compound & case & method & shortest B-Si distance from the solute [Å] & shortest B-W distance from the solute [Å] & Voronoi volume of the B solute [Å³] \\
\hline
B substituting for Si at the (112)[1-10] symmetric tilt grain boundary in C11b WSi2 & most stable site, one solute atom per 0.82 nm² & DFT (r2SCAN) & 2.08 & 2.23 & 13.1 \\